We ran RPBE on a (001) slab of tetragonal NaBa2 (I4/mmm) and found that its RPBE energy barrier for dissociative chemisorption of NH3(g) is 0.71 eV, its RPBE energy barrier for NH3 dissociation from the molecularly adsorbed state is 1.15 eV, its RPBE transition-state energy for NH3 dissociation is 0.71 eV, its DFT-RPBE adsorption energy Ead of molecularly adsorbed NH3 is -0.44 eV and its DFT-RPBE energy of side-by-side NH3 dissociation products is -1.65 eV. When a (110) slab of tetragonal TmScBC2 (I4mm) is calculated with RPBE, the RPBE energy barrier for dissociative chemisorption of NH3(g) is 0.00 eV, the RPBE energy barrier for NH3 dissociation from the molecularly adsorbed state is 0.56 eV, the RPBE transition-state energy for NH3 dissociation is -0.08 eV, the DFT-RPBE adsorption energy Ead of molecularly adsorbed NH3 is -0.64 eV and the DFT-RPBE energy of side-by-side NH3 dissociation products is -1.39 eV. We ran RPBE on a (110) slab of MoSi2-type Zr2Cu and found that its RPBE energy barrier for dissociative chemisorption of NH3(g) is 0.00 eV, its RPBE energy barrier for NH3 dissociation from the molecularly adsorbed state is 0.43 eV, its RPBE transition-state energy for NH3 dissociation is -0.34 eV, its DFT-RPBE adsorption energy Ead of molecularly adsorbed NH3 is -0.77 eV and its DFT-RPBE energy of side-by-side NH3 dissociation products is -2.43 eV.